Compound  Space group  System  Method  Electron work function [eV]
D022 VPt3  I4/mmm, No. 139  (100) surface, thickness t = 7.7 Å  vdW-DF-cx  5.06